DFT (PBE) gives ordered Ge₀.₂₅Sn₀.₂₅Si₀.₅O₂ in P3 (remark: doubtful: the cell and its end members may not have kept one structure) a mixing enthalpy with respect to P3 GeSi₃O₈ and P3 GeSn₃O₈ of 3.648 meV atom⁻¹.